First-principles data

PBEsol predicts that the band of the antisymmetric C-H stretch of CH3 bonded to N (the higher in wavenumber of 2 such; one mode per cell) at the reacting site after the step (O)2Hf(NEtMe)2* + H2O → (O)2Hf(NEtMe)(OH)* + HNEtMe (earlier: Hf(NEtMe)4 binds at O-H and loses NEtMe as HNEtMe, then the grafted group loses NEtMe as HNEtMe to another O-H) on SiO2 (amorphous, surface OH: 4.1 nm⁻²) (cell area 1.5 nm²) (remark: not checked against measurements; one small patch, and a learned potential made the glass; the product may have lower forms) has an infrared intensity (per cell, field normal to the surface) of 0.1 km/mol.